{"compound": "4H-SiC", "space_group": "P63mc", "system": "P on Si's site next to vanadium (V, which isn't a vacancy) on Si's site, 4H polytype, charge 0, spin 1, on the quasi-cubic site of Si and the quasi-cubic site of Si, about C1 symmetry, nucleus: Si with 4 C at 1.84 to 1.90 Å, 3.09 Å from the atom with the most spin, mean of 2 alike", "method": "DD-PBE0 on HSE06 geometries", "spin-up minus spin-down electron count in the atom's Voronoi cell [electrons]": 0.010}
{"compound": "ferroelectric orthorhombic hafnium oxide", "system": "defect pair of an oxygen vacancy and an yttrium atom occupying a hafnium lattice site, charge 0, spin 1/2, on the O site with 3 Hf at a mean 2.10 Å, about C1 symmetry, nucleus: Y with 7 O at 2.21 to 3.01 Å, part of the defect, 3.79 Å from the atom with the most spin", "method": "HSE", "remark": "the electron may be partly the host's own", "spin-up minus spin-down electron count in the atom's Voronoi cell [electrons]": 0.205, "integrated s spin density inside the atomic PAW sphere [electrons]": 0.015, "atomic p spin population ρp (PAW sphere) [electrons]": 0.045, "d-projected spin magnetization within the atom's PAW sphere [electrons]": 0.058, "atomic f spin population ρf (PAW sphere) [electrons]": 0.003}
{"compound": "diamond-cubic Ge", "space_group": "Fd-3m", "system": "N on Ge's site next to a vacancy of Ge, at the measured lattice, charge -2, spin 1/2, about Cs symmetry, nucleus: Ge with 3 Ge at 2.48 to 2.53 Å, with the most spin, mean of 2 alike", "method": "HSE", "remark": "probably depends on the cell's size; sensitive to the k-mesh", "spin-up minus spin-down electron count in the atom's Voronoi cell [electrons]": 0.173, "integrated s spin density inside the atomic PAW sphere [electrons]": 0.052, "atomic p spin population ρp (PAW sphere) [electrons]": 0.063}
{"compound": "rutile (titanium dioxide)", "system": "defect pair of a magnesium atom occupying a titanium lattice site and a magnesium atom occupying a titanium lattice site, charge -1, spin 1/2, about C1 symmetry, nucleus: Mg with 6 O at 1.90 to 2.07 Å, part of the defect, 2.07 Å from the atom with the most spin", "method": "DD-PBE0 on HSE06 geometries", "remark": "this charge is never the stable one", "spin-up minus spin-down electron count in the atom's Voronoi cell [electrons]": -0.001}
{"compound": "m-zirconia", "system": "defect pair of a lanthanum atom occupying a zirconium lattice site and a germanium atom occupying a zirconium lattice site, charge 0, spin 1/2, about C1 symmetry, nucleus: La with 7 O at 2.24 to 2.52 Å, part of the defect, 4.46 Å from the atom with the most spin", "method": "PBEsol on HSE06 geometries", "remark": "a lower, rearranged state exists", "spin-up minus spin-down electron count in the atom's Voronoi cell [electrons]": 0.012}
{"compound": "HfZrO4", "space_group": "Pc", "system": "Al on Hf's site next to Ta on Hf's site, polar orthorhombic phase, Hf and Zr in alternate (001) planes, charge -1, spin 1/2, about C1 symmetry, nucleus: Zr with 7 O at 2.08 to 2.29 Å, 3.39 Å from the atom with the most spin", "method": "r2SCAN on HSE06 geometries", "spin-up minus spin-down electron count in the atom's Voronoi cell [electrons]": 0.016}
{"compound": "hafnon (hafnium silicate)", "system": "defect pair of a hydrogen interstitial defect and an aluminum atom occupying a silicon lattice site, charge +1, spin 1/2, about C1 symmetry, nucleus: Si with 4 O at 1.62 to 1.63 Å, 3.43 Å from the atom with the most spin", "method": "PBEsol on HSE06 geometries", "spin-up minus spin-down electron count in the atom's Voronoi cell [electrons]": -0.001}
{"compound": "diamond cubic silicon", "space_group": "Fd-3m", "system": "defect pair of substitutional zinc and substitutional tellurium, charge +1, spin 1/2, about Cs symmetry, nucleus: Si with 4 Si at 2.36 to 2.37 Å, 2.36 Å from the atom with the most spin, mean of 2 alike", "method": "HSE", "remark": "probably depends on the cell's size", "spin-up minus spin-down electron count in the atom's Voronoi cell [electrons]": 0.035, "integrated s spin density inside the atomic PAW sphere [electrons]": 0.001, "atomic p spin population ρp (PAW sphere) [electrons]": 0.013, "d-projected spin magnetization within the atom's PAW sphere [electrons]": 0.002}